r2SCAN+D3(BJ) predicts that Au2Ga2Te3Se (C2) (-3.6% biaxial strain in the (001) plane) has an energy relative to the unstrained cell of 17.64 meV/atom and a mean in-plane stress, positive in tension of -2.858 GPa.